A regular C-C bond with added NH (charge +1; spin moment 1 μB; 0.1 Å into the 4H-SiC from the interface at the Si face (0001) of 4H-SiC; nearest its centre are C at 0.8 Å, N at 0.9 Å and H at 1.3 Å) in a stack of SiO2 on the polar faces of 4H-SiC (model 4) was studied in PBEsol on HSE06 geometries (remark: atoms' shifts narrowly missed their lab check; one small model of the interface; a bond of the stack has broken; the named bond stays whole, and another breaks), where its defect-induced C 1s BE shift in the initial-state approximation (one atom, 0.8 Å from the defect center) equals 2.02 eV, its defect-induced C 1s BE shift in the initial-state approximation (one atom, 1.5 Å from the defect center) equals 0.83 eV, its defect-induced C 1s BE shift in the initial-state approximation (one atom, 2.3 Å from the defect center) equals 0.80 eV, its defect-induced initial-state Si 2p binding-energy shift for one atom 2.6 Å from the defect center (lower-valued of 2 site types at that distance) equals 0.61 eV, its defect-induced Si 2p core-level binding energy shift (initial-state approximation, single atom at 2.6 Å from the defect centre, higher-valued of 2 groups there) equals 0.74 eV and its defect-induced O 1s BE shift in the initial-state approximation (one atom, 2.7 Å from the defect center) equals 0.71 eV.